Computed values

optPBE-vdW run on CaLaBi6 (P4/mmm), neutral Bi vacancy (next to 8 Bi, 2 Ca and 2 La), 32-atom cell (remark: doubtful) finished: DOS within ~0.4 eV of EF = 0.604 states/eV per atom